| formula | symmetry | system | functional | result |
|---|---|---|---|---|
| AlN3OSi2 | P2_1/m, #11 | temperature: 300, grain: 20 | DFT (r2SCAN) | maximum directional lattice thermal conductivity at 300 K from the Boltzmann transport equation with r2SCAN 195.81 W/m-K; average lattice thermal conductivity κL at 300 K without isotope scattering (Boltzmann transport equation, r2SCAN) 120.81 W/m-K; 4-phonon to total scattering rate ratio for heat-carrying modes (phonon BTE, r2SCAN, 300 K) 2.5 %; phonon mean free path at 50% cumulative lattice thermal conductivity at 300 K (BTE, r2SCAN) 164.9 nm; BTE-calculated LTC along the a axis at 300 K using r2SCAN 76.06 W/m-K; lattice thermal cond. κ_latt ∥ b (T = 300 K, r2SCAN, Boltzmann eq.) 195.81 W/m-K |
| LiSTl | P4/nmm, #129 | temperature: 300 | r2SCAN+rVV10 | maximum directional lattice thermal conductivity at 300 K from the Boltzmann transport equation with r2SCAN 1.40 W/m-K; average lattice thermal conductivity κL at 300 K without isotope scattering (Boltzmann transport equation, r2SCAN) 1.09 W/m-K; 4-phonon to total scattering rate ratio for heat-carrying modes (phonon BTE, r2SCAN, 300 K) 26.9 %; phonon mean free path at 50% cumulative lattice thermal conductivity at 300 K (BTE, r2SCAN) 1.4 nm |
| Ca2In2O5 | Pnma | - | DFT (r2SCAN) | maximum directional lattice thermal conductivity at 300 K from the Boltzmann transport equation with r2SCAN 4.35 W/m-K; phonon thermal conductivity divided by linear expansion coefficient at 300 K from r2SCAN 0.47 MW/m |
| CdGa2P4Sn | I-4, #82 | temperature: 300 | r2SCAN+rVV10 | maximum directional lattice thermal conductivity at 300 K from the Boltzmann transport equation with r2SCAN 27.55 W/m-K; average lattice thermal conductivity κL at 300 K without isotope scattering (Boltzmann transport equation, r2SCAN) 28.69 W/m-K; 4-phonon to total scattering rate ratio for heat-carrying modes (phonon BTE, r2SCAN, 300 K) 13.9 %; phonon mean free path at 50% cumulative lattice thermal conductivity at 300 K (BTE, r2SCAN) 396.8 nm; BTE-calculated LTC along the a axis at 300 K using r2SCAN 27.55 W/m-K; lattice thermal cond. κ_latt ∥ b (T = 300 K, r2SCAN, Boltzmann eq.) 27.55 W/m-K |